DFT results

potassium aluminum oxide (K3AlO3) in C2/m by r²SCAN -> net magnetic moment μ 0.0 Bohr magnetons per atom
mercury zinc beryllium telluride (HgZnBe2Te4) in P-4m2 by r²SCAN+rVV10 -> net magnetic moment μ 0.0 Bohr magnetons per atom
Ca-Rh-In compound Ca2Rh3In in R-3m by r²SCAN -> net magnetic moment μ 0.0 Bohr magnetons per atom
potassium samarium oxide (KSmO2) in R-3m by r²SCAN+rVV10 (remark: 4f moments left out) -> net magnetic moment μ 0.0 Bohr magnetons per atom
Rb2V2WTeO12 in C2 by r²SCAN+U -> net magnetic moment μ 0.0 Bohr magnetons per atom
TiTaIrPtGe2 in Pmm2 by HSE06 -> net magnetic moment μ 0.0 Bohr magnetons per atom
manganese aluminum germanide (Mn2Al3Ge) in P2_1 by r²SCAN -> net magnetic moment μ 0.0 Bohr magnetons per atom
Cs2Si2O3Se2 in P-43m by HSE06 -> net magnetic moment μ 0.0 Bohr magnetons per atom
rubidium lithium fluoride (Rb3LiF4) in R-3c by r²SCAN -> net magnetic moment μ 0.0 Bohr magnetons per atom
lithium thallium cobalt fluoride (LiTl2CoF6) in Fm-3m by r²SCAN (remark: the magnetic order is undecided) -> net magnetic moment μ 0.4 Bohr magnetons per atom
strontium mercury oxide (SrHgO2) in R-3m by r²SCAN -> net magnetic moment μ 0.0 Bohr magnetons per atom
indium titanium nitride (In2Ti5N4) in P-3m1 by r²SCAN -> net magnetic moment μ 0.0 Bohr magnetons per atom
Ca2Ga2TeO8 in C2/m by r²SCAN -> net magnetic moment μ 0.0 Bohr magnetons per atom
sodium palladium phosphide (Na2Pd5P3) in C2/c by r²SCAN -> net magnetic moment μ 0.0 Bohr magnetons per atom
AgGa3As2S2 in P-4m2 by HSE06 -> net magnetic moment μ 0.0 Bohr magnetons per atom
aluminum tungsten nitride (Al2WN3) in P3m1 by r²SCAN (remark: the magnetic order is undecided) -> net magnetic moment μ 0.0 Bohr magnetons per atom
LiSrAgSiS4 in I-4 by HSE06+D3 -> net magnetic moment μ 0.0 Bohr magnetons per atom
titanium vanadium oxide (Ti3V2O11) in C2 by r²SCAN+U -> net magnetic moment μ 0.0 Bohr magnetons per atom
Ir-Al compound IrAl2 in Fm-3m by rev-vdW-DF2 -> net magnetic moment μ 0.0 Bohr magnetons per atom
ScAsS3 in R-3 by vdW-DF-cx -> net magnetic moment μ 0.0 Bohr magnetons per atom
manganese titanium tin oxide (Mn2Ti3SnO12) in Cmm2 by r²SCANh -> net magnetic moment μ 0.0 Bohr magnetons per atom
InSCl in Pbca by HSE06 -> net magnetic moment μ 0.0 Bohr magnetons per atom
CrB4O6N in P6_3/m by r²SCAN+U -> net magnetic moment μ 0.0 Bohr magnetons per atom
zirconium sulfide (Zr2S) in P6_3/mmc by r²SCAN -> net magnetic moment μ 0.0 Bohr magnetons per atom
CdTaNbO6 in P3 by r²SCAN -> net magnetic moment μ 0.0 Bohr magnetons per atom
lithium calcium aluminum antimonide (LiCaAlSb2) in P3m1 by HSE06 -> net magnetic moment μ 0.0 Bohr magnetons per atom
rubidium thorium selenide (Rb4ThSe8) in I-4 by r²SCAN+rVV10 -> net magnetic moment μ 0.0 Bohr magnetons per atom
ZnP2 in Pna21 by r²SCANh -> net magnetic moment μ 0.0 Bohr magnetons per atom
Y2(CN2)3 in C2/m by HSE06 -> net magnetic moment μ 0.0 Bohr magnetons per atom
Li2Cu6Ti3GeO12 in P-1 by r²SCAN+U -> net magnetic moment μ 0.0 Bohr magnetons per atom
Ga4GeTe2Se2 in C2 by r²SCANh -> net magnetic moment μ 0.0 Bohr magnetons per atom
ZrI2 in Pmn21 by r²SCAN -> net magnetic moment μ 0.0 Bohr magnetons per atom